Calculated properties

Sc2PbS4 (space group Pnma), ε = +3% along [001], all other strain components zero / MACE-MPA-0 (machine-learned potential) / energy relative to the unstrained structure: 5.654 meV per atom / σ_uniaxial (tensile > 0): 2.344 GPa
μ-Nb7Ni6 / CHGNet 0.3.0 (machine-learned potential) / mean atomic volume: 15 A^3/atom
CFTS (Cu2FeSnS4) (space group Fmm2), uniaxially strained by +1.5% along [100] / PBE0 / largest single-site spin moment (m_max): 3.418 μB
titanium diselenide (TiSe2), nanosheet, lattice fixed to that of SnSe2 / LDA / computed min. direct gap: 0.187 eV
KLaRu2O6 (space group Amm2), +4.5% (001) biaxial strain / MACE-MPA-0+D3(BJ) (machine-learned potential) / lowest zone-center optical phonon frequency (negative if imaginary): 85.14 1/cm
scandia (Sc2O3) (space group Pna21) / GGA-PBEsol / directional harmonic mean hole mass ⟨1/m_h*⟩⁻¹: 2.454 m_e
TiTa2W2Cr (space group C2/m) / GGA-PBEsol / density of states within about 0.2 eV of the Fermi energy: 0.443 states/eV per atom
Al4PAs3 (space group R3m), on the lattice of Ga4PAs3 / GGA-PBEsol / average nearest-neighbor distance: 2.413 Å / mean distance between the aluminum site and the 4 closest atoms: 2.427 Å